Al5 Co1 (Pmma) by DFT (r2SCAN) → resistivity times mean free path along worst axis 21.6 ×10⁻¹⁶ Ω m²
Cu1 Sb2 U1 (P2₁/m) by DFT (r2SCAN) → resistivity times mean free path along worst axis 50.1 ×10⁻¹⁶ Ω m², spin polarisation of current -58 %
MnP-type PdSi (Pnma) by DFT (r2SCAN) → resistivity times mean free path along worst axis 17.4 ×10⁻¹⁶ Ω m²
Ir5 Mg1 Ti4 (P4/mmm) by DFT (r2SCAN) → resistivity times mean free path along worst axis 18.6 ×10⁻¹⁶ Ω m²
V3Ru4Ga (Pmmm) by DFT (r2SCAN) → resistivity times mean free path along worst axis 28.9 ×10⁻¹⁶ Ω m², spin polarisation of current 35 %
Ga5 Pt3 Si1 (C2/c) by DFT (r2SCAN) → resistivity times mean free path along worst axis 13.0 ×10⁻¹⁶ Ω m²
Cs4ThNp3Se8 (R-3m) by r2SCAN+rVV10 → resistivity times mean free path along worst axis 99.1 ×10⁻¹⁶ Ω m², spin polarisation of current 76 %
Mg1 Sc1 Sn1 (P4/nmm) by DFT (r2SCAN) → resistivity times mean free path along worst axis 44.3 ×10⁻¹⁶ Ω m²
Au1 Sb2 Sr4 (R3̄m) by r2SCAN+rVV10 → resistivity times mean free path along worst axis 40.2 ×10⁻¹⁶ Ω m²
Cr1 Mo1 V2 (R3̄m) by DFT (r2SCAN) → resistivity times mean free path along worst axis 10.1 ×10⁻¹⁶ Ω m²
B12 Sr1 Y1 (P4/mmm) by DFT (r2SCAN) → resistivity times mean free path along worst axis 41.8 ×10⁻¹⁶ Ω m²
Ga1 Ir6 Zn5 (Immm) by DFT (r2SCAN) → resistivity times mean free path along worst axis 8.76 ×10⁻¹⁶ Ω m²
Fe1 Ti2 (Cmcm) by DFT (r2SCAN) → resistivity times mean free path along worst axis 50.3 ×10⁻¹⁶ Ω m²
MoCo5 (P-62m) by DFT (r2SCAN) → resistivity times mean free path along worst axis 11.0 ×10⁻¹⁶ Ω m², spin polarisation of current -7 %
Mg1 Pd1 Sm1 (P6̄2m) by DFT (r2SCAN) → resistivity times mean free path along worst axis 22.0 ×10⁻¹⁶ Ω m²
Rh2Ir3 (I4/mmm) by DFT (r2SCAN) → resistivity times mean free path along worst axis 4.86 ×10⁻¹⁶ Ω m²
MgNiGe3 (Cmmm) by DFT (r2SCAN) → resistivity times mean free path along worst axis 51.2 ×10⁻¹⁶ Ω m²
ordered Ta₂.₅Nb₀.₅Rh (P4̄m2) by DFT (r2SCAN) → resistivity times mean free path along worst axis 18.3 ×10⁻¹⁶ Ω m²
S3 Se3 Si1 Y8 (R3̄m) by DFT (r2SCAN) → resistivity times mean free path along worst axis 46.9 ×10⁻¹⁶ Ω m²
Ca6Rh2Pt (Immm) by DFT (r2SCAN) → resistivity times mean free path along worst axis 30.2 ×10⁻¹⁶ Ω m²
La1 Ni1 Si2 (Cmcm) by DFT (r2SCAN) → resistivity times mean free path along worst axis 25.8 ×10⁻¹⁶ Ω m²
Au3 Ca2 Ga1 Ge4 (P4̄m2) by DFT (r2SCAN) → resistivity times mean free path along worst axis 48.8 ×10⁻¹⁶ Ω m²
Y2Co2Ru (C2/c) by DFT (r2SCAN) → resistivity times mean free path along worst axis 30.5 ×10⁻¹⁶ Ω m², spin polarisation of current 8 %
Ag2 As2 Sr1 (I4/mmm) by DFT (r2SCAN) → resistivity times mean free path along worst axis 30.1 ×10⁻¹⁶ Ω m²
Au2 Ba1 Bi2 (I4/mmm) by r2SCAN+rVV10 → resistivity times mean free path along worst axis 66.2 ×10⁻¹⁶ Ω m²
Ti2Ni2GeSb (I-42d) by DFT (r2SCAN) → resistivity times mean free path along worst axis 20.9 ×10⁻¹⁶ Ω m²
Ca2BN (C2/m) by r2SCAN+rVV10 → resistivity times mean free path along worst axis 56.6 ×10⁻¹⁶ Ω m²
C1 Cr1 Ge1 Ti1 (P3̄m1) by DFT (r2SCAN) → resistivity times mean free path along worst axis 43.4 ×10⁻¹⁶ Ω m²
Ga2 La1 Pt2 Zn1 (P3̄m1) by DFT (r2SCAN) → resistivity times mean free path along worst axis 40.3 ×10⁻¹⁶ Ω m²
LaCu2P2 (P-3m1) by DFT (r2SCAN) → resistivity times mean free path along worst axis 13.9 ×10⁻¹⁶ Ω m²
Si1 Y1 (P2₁/m) by DFT (r2SCAN) → resistivity times mean free path along worst axis 146 ×10⁻¹⁶ Ω m²
Ag5 Mg4 Y1 (P4/mmm) by DFT (r2SCAN) → resistivity times mean free path along worst axis 14.8 ×10⁻¹⁶ Ω m²